{"formula": "Sb2Se2Te", "sg": "R-3m", "case": "Li substituting for Sb, 1 in 26", "xc": "r²SCAN", "theoretical widest gap near the Fermi level [eV]": 0.626, "theoretical gap between filled and empty levels [eV]": 0.000}
{"formula": "Ge8SSe3Te4", "sg": "Pm", "case": "neutral Te monovacancy (site 1 of 4), 32-atom supercell", "xc": "r²SCAN", "theoretical widest gap near the Fermi level [eV]": 0.435, "theoretical gap between filled and empty levels [eV]": 0.435}
{"formula": "GeAl2O4", "sg": "Ama2", "case": "neutral native O interstitial, 42-atom supercell", "xc": "LDA", "theoretical widest gap near the Fermi level [eV]": 3.697, "theoretical gap between filled and empty levels [eV]": 3.697}
{"formula": "K2NaMnCl6", "sg": "I4/m", "case": "neutral native K interstitial, 30-atom supercell", "xc": "DD-PBE0", "theoretical widest gap near the Fermi level [eV]": 1.495, "theoretical gap between filled and empty levels [eV]": 0.595, "net spin moment of the cell [μB]": 13, "largest spin moment on one atom [μB]": 4.491}